Computed values

We ran r²SCAN on a Gd atom occupying a C lattice site (Gd_C) in silicon carbodiimide nitride (Aea2, #41) and found that its Bader charge on Gd for defect charge state q = +3 is 2.00 e, its Bader charge on Gd for defect charge state q = +2 is 2.02 e, its Bader charge on Gd for defect charge state q = +1 is 1.97 e, its Bader charge on Gd for defect charge state q = 0 is 1.93 e and its Bader charge on Gd for defect charge state q = -1 is 1.97 e.